a learned potential (on structures that it relaxed and DFT didn't) predicts that SrZnO2 (Pnma) (ion: O, by: vacancy, directions: 3) has an E_m(V_O) for 3D percolation (MLIP) of 1.41 eV.